Calculated properties

Ag (Fm-3m), Ir migration by the vacancy mechanism, on Ag's site, paired with a vacancy of Ag | r2SCAN | QTAIM charge of Ir in the ground-state configuration: -0.46 e | m_Ir, lowest-energy state: 0 μ_B | relaxation volume in the lowest-energy state: -10.1 Å³ | d_min(Ir-Ag) in the lowest-energy configuration: 2.86 Å
pristine iridium (111) substrate, surface Ir atom (bonded to H and 9 Ir, and to Si of the adsorbate; 0.1 Å above the adsorbate-free surface's top heavy atom; one of 2 alike) beside reacted SiH2(NEt2)2 (split into C8H20N2Si (on Ir) and 2 × H (on Ir)), surface concentration Γ = 0.63 nm⁻² | r²SCAN on r²SCAN+rVV10 geometries (remark: other products may be lower) | ground-state partial charge on Ir from Bader analysis: -0.49 e | final-state partial charge on Ir from Bader analysis, including the charge of the core hole: -0.58 e | range (max − min) of Ir 4f7/2 shifts over like atoms in the initial-state approximation: 0.18 eV
single interstitial Ir atom in a-MgAl2O4, charge: +1, configurational average over supercells | r2SCAN (remark: a learned potential made the glass) | QTAIM charge of Ir at the start of migration: 0.15 e | total magnetization at the starting point of the migration path: 0.0 μ_B | nearest-neighbor distance of Ir in the initial state of migration: 2.04 Å | host strain energy at the start of the migration path: 2.66 eV